Simulation summary

modified-fluorite ruthenium dioxide / AM05 / m_spin(Ru): 0.00 μ_B